crystal & case & theory & remark & result \\
\hline
clean Au(111) & ordered monolayer of the thiol C10H5F17S (R-SH → RS* + ½ H2, R = 1H,1H,2H,2H-perfluorodecyl), areal density 2.29 nm⁻², 1-molecule supercell & rev-vdW-DF2 & not checked against measurements; without the metal adatoms that real thiolates bind; without the herringbone reconstruction & reaction energy per molecule relative to the uncoated surface and gas-phase molecules (negative = favorable) -1.28 eV; ΔE$_{rxn}$ per unit area (vs uncoated surface + gas, negative if exothermic) -2.9 eV/nm² \\
clean anatase TiO$_{2}$(101) surface & ordered monolayer of the sulfonic acid C8H18O3S (R-SO3H → RSO3* + H*, R = octyl, H* on a surface anion), areal density 2.58 nm⁻², 1-molecule supercell & rev-vdW-DF2 & not checked against measurements & reaction energy per molecule relative to the uncoated surface and gas-phase molecules (negative = favorable) -2.40 eV; ΔE$_{rxn}$ per unit area (vs uncoated surface + gas, negative if exothermic) -6.2 eV/nm² \\
bare (001) surface of the monoclinic polymorph of HfO$_{2}$ & ordered monolayer of the thiol C2H6S (R-SH → RS* + H*, R = ethyl, H* on a surface anion), areal density 3.79 nm⁻², 1-molecule supercell & rev-vdW-DF2 & not checked against measurements & reaction energy per molecule relative to the uncoated surface and gas-phase molecules (negative = favorable) -1.56 eV; ΔE$_{rxn}$ per unit area (vs uncoated surface + gas, negative if exothermic) -5.9 eV/nm² \\
bare Rh(111) & ordered monolayer of the thiol C12H26S (R-SH → RS* + ½ H2, R = dodecyl), 5.36 molecules per nm², 1 per cell & r2SCAN+rVV10 on rev-vdW-DF2 geometries & not checked against measurements & reaction energy per molecule relative to the uncoated surface and gas-phase molecules (negative = favorable) -2.91 eV; work function of the bare surface 5.25 eV \\